Simulation summary

r2SCAN meta-GGA gives SrHgSn (space group P6<sub>3</sub>mc) a resistivity × MFP, worst axis of 206 ×10⁻¹⁶ Ω m².
r2SCAN meta-GGA gives Ce<sub>3</sub>FeInS<sub>7</sub> (space group P6<sub>3</sub>) a nearest-neighbour In–S distance of 2.41 Å, a nearest-neighbour Fe–S distance of 2.51 Å and a nearest-neighbour Ce–S distance of 2.85 Å.
r2SCAN meta-GGA predicts that La<sub>2</sub>Ru<sub>3</sub>PtGe<sub>4</sub> (space group P-4m2) has an average Bader charge of La of 1.59 e, an average Bader charge of Ru of -0.54 e, an average Bader charge of Pt of -1.02 e and an average Bader charge of Ge of -0.13 e.
r2SCAN meta-GGA gives Ca<sub>2</sub>LaPaO<sub>6</sub> (space group R3) a m<sub>e</sub>* (DOS) of 41 m₀, a N<sub>C</sub> (300 K) of 6.7e+21 per cm³, a gap to the next-higher conduction band of 0.47 eV, a hole eff. mass of 3.2 m₀, a density of states effective mass of holes of 9.4 m₀ and an effective density of states in the valence band at room temperature of 7.3e+20 per cm³.
r2SCAN + spin-orbit coupling predicts that LaTeF (space group P-6m2) has a hole-band spin splitting of 0.00 meV and a conduction band spin-splitting energy of 0.00 meV.
r2SCAN meta-GGA gives Zr<sub>2</sub>NiGa<sub>3</sub> (space group Cm) an average Bader charge of Zr of 1.43 e, an average Bader charge of Ni of -0.87 e and an average Bader charge of Ga of -0.66 e.
r2SCAN+rVV10 shifted to the HSE06 gap gives TmEr3Na4Se8 (space group R-3m, #166) (remark: 4f levels left out) a computed absorption onset relative to the band gap of 1.01 eV, a direct absorption onset at α = 10 μm⁻¹ of 3.75 eV, an absorption coefficient at 589 nm from direct transitions of 0.00 per μm and an ideal solar conversion efficiency of a 0.5 micron thick PV cell without phonon-assisted absorption of 0.5 %.
r2SCAN meta-GGA gives Ag<sub>3</sub>Sn (space group Pmm2) a PDOS(E<sub>F</sub>) of silver 4d orbitals per eV per atom of Ag of 0.045, a PDOS(E<sub>F</sub>) of tin 5s orbitals per eV per atom of Sn of 0.094 and a PDOS(E<sub>F</sub>) of tin 5p orbitals per eV per atom of Sn of 0.44.